Computed values

[r²SCAN+rVV10] Cs5SbS4Br2 (space group Amm2): mean net atomic charge of Cs from Bader analysis = 0.82 e, mean net atomic charge of Sb from Bader analysis = 1.68 e, mean net atomic charge of S from Bader analysis = -1.03 e, mean net atomic charge of Br from Bader analysis = -0.83 e
[r²SCAN + SOC] SiC3H9Cl (space group P21/m, #11): spin splitting ΔE_VB = 0.00 meV, linear spin-splitting coefficient for holes = 0.00 eV Å, conduction band spin-splitting energy = 0.00 meV, spin-splitting parameter α of the conduction band = 0.00 eV Å
[DFT (r2SCAN)] MgSn (space group R-3m): absorptive part of the interband relative permittivity at 0.5 eV = 2.5, absorptive part of the interband relative permittivity at 0.75 eV = 4.7, absorptive part of the interband relative permittivity at 1 eV = 7.5, absorptive part of the interband relative permittivity at 1.25 eV = 5.4, absorptive part of the interband relative permittivity at 1.5 eV = 16, absorptive part of the interband relative permittivity at 2 eV = 22
[r²SCAN + SOC] C12H12Cl4N2O2U (space group P-1): spin splitting ΔE_VB = 0.00 meV, linear spin-splitting coefficient for holes = 0.00 eV Å, conduction band spin-splitting energy = 0.00 meV, spin-splitting parameter α of the conduction band = 0.00 eV Å
[DFT (r2SCAN)] CuPS3 (space group C2/m, #12): energy separation between the two highest valence bands = 0.19 eV
[DFT (r2SCAN)] Rb4CdSi2O7 (space group P-1, #2): Rb 4p electron count per atom (filled states) = 6.0, occupied Rb 4p band center relative to the valence band maximum = -9.68 eV, Cd 4d electron count per atom (filled states) = 9.9, occupied Cd 4d band center relative to the valence band maximum = -7.34 eV, Si 3p electron count per atom (filled states) = 0.9, occupied Si 3p band center relative to the valence band maximum = -3.90 eV
[r²SCAN shifted to the HSE06 gap] K2RaIrO4 (space group I-4m2, #119): zero-frequency electronic refractive index = 2.00, high-frequency dielectric constant ε_∞ = 4.02, n at 589 nm = 2.12, Δn(λ → ∞) = 0.283, Δn at 589 nm = 0.341, threshold energy for direct absorption of 1 per micrometer = 2.35 eV
[DFT (r2SCAN)] Pd4AuSe8 (space group F-43m, #216): D(E_F) = 0.45 per eV per atom
[r²SCAN+rVV10] CsNa4Br5 (space group C2/m): Na–Br nearest-neighbor distance = 2.86 Å, Cs–Br nearest-neighbor distance = 3.49 Å
[DFT (r2SCAN)] GaTi4N2S (space group P-6m2, #187): spectral width of the indefinite-permittivity range = 0.00 eV, average interband ε₂ between 800 and 2500 nm = 33
[DFT (r2SCAN)] TaRh5 (space group Cmmm, #65) (remark: metallic, and in good metals electrons carry most of the heat): B/G ratio = 1.84, speed of sound (longitudinal) = 5.94 km s⁻¹, transverse speed of sound = 3.33 km s⁻¹, mean sound speed = 3.71 km s⁻¹, Debye temperature = 456 K, theoretical minimum κ_L = 1.2 W/(m·K)
[DFT (r2SCAN)] Ca2Au3Ga5 (space group Ibam, #72): absorptive part of the interband relative permittivity at 3 eV = 9.0, absorptive part of the interband relative permittivity at 5 eV = 5.6